At the r2SCAN meta-GGA level, an O atom (bonded to 1 Ga and 2 Zn; 2.78 Å from the defect) at interstitial H (charge -1; as H on metal; nearest metals Zn at 1.7 Å, In at 2.0 Å, Ga at 2.4 Å, Zn at 3.0 Å and Ga at 3.1 Å) in amorphous InGaZnO4 cooled from the melt at 3 K/ps (remark: such values missed their lab check; a learned potential made the glass; usually not the lowest form at this charge) shows a quadrupole coupling C_Q of ¹⁷O of 3.62 MHz and a field-gradient asymmetry η of 0.63.